HfNb<sub>2</sub>WN<sub>4</sub> (Pmm2, no. 25), (001) biaxial strain, ε = +0.5% by PBE => electronic density of states near the Fermi level (within about 0.2 eV) 0.196 states/eV per atom
Pb<sub>2</sub>STe (Pmm2, no. 25), +3% equibiaxial strain in (100), other strain components zero by PBE => hole conductivity effective mass (directional harmonic mean) 0.169 mₑ
InGaO<sub>3</sub> (C2/m, no. 12) by PBE (remark: doubtful) => hole conductivity effective mass (directional harmonic mean) 0.606 mₑ
Bi<sub>5</sub>Sb<sub>3</sub>Se<sub>12</sub> (Pm, no. 6) by PBE+D3(BJ) => hole conductivity effective mass (directional harmonic mean) 2.385 mₑ
Mo2S3Se, sheet, -2.4% biaxial strain in its plane by LDA => calculated E<sub>g</sub> 1.74 eV
Cs2Ge2Cl5Br (Cmmm) by PET-OMAD-S (machine-learned potential) => lowest zone-centre optic mode frequency (negative when imaginary) -108.0 cm⁻¹
In2PAs (P-4m2), at 0.5 GPa by GFN1-xTB (tight binding) => volume 27.0 Å3/atom
ZnSiO3 (R3m) by SevenNet-l3i5+D3(BJ) (machine-learned potential) => second-order elastic constant C<sub>44</sub> 16.52 GPa, Poisson's ratio ν<sub>H</sub> in the Hill approximation 0.352
Pd6Ge2Si (P-6), -1.2% biaxial strain in the (0001) plane by r2SCAN => volume 14.8 Å3/atom
In<sub>2</sub>GaAl<sub>3</sub>N<sub>6</sub> (P31c, no. 159) by PBE => volume 12.5 Å3/atom
AlBN<sub>2</sub> (P-6m2, no. 187) by PBE+D3(BJ) => a 2.868 Å, mass per unit volume 2.247 g/cm3, avg. NN distance r<sub>NN</sub> 1.656 Å
Ge<sub>2</sub>SSe (R-3m, no. 166) by PBE => isotropic shear modulus μ (Hill approximation) 45.92 GPa, polycrystalline Young's modulus (Hill) 110.0 GPa, second-order elastic constant C<sub>11</sub> 118.2 GPa, second-order elastic constant C<sub>12</sub> 25.31 GPa, second-order elastic constant C<sub>13</sub> 38.95 GPa, second-order elastic constant C<sub>33</sub> 103.7 GPa
NaAg<sub>2</sub>NiF<sub>6</sub> (P1, no. 1) by r2SCAN => largest local spin magnetic moment μ<sub>spin</sub> 1.810 Bohr magnetons
WMo (R-3m, no. 166) by PBEsol => electronic density of states near the Fermi level (within about 0.2 eV) 0.762 states/eV per atom, Fermi velocity averaged over the Fermi surface 6.867 10⁵ m/s, total energy with respect to the Cmmm structure 400.2 meV per atom
BiTeF (P63mc) by PBE+D3(BJ) => mass per unit volume 7.373 g/cm3, avg. NN distance r<sub>NN</sub> 2.705 Å, a 4.153 Å, unit-cell edge length c 10.72 Å, average of the 3 shortest interatomic distances from the F site 2.557 Å
Na<sub>6</sub>SnWO<sub>8</sub> (P2, no. 3) by AM05 (remark: doubtful) => conduction-band effective mass 1.54 mₑ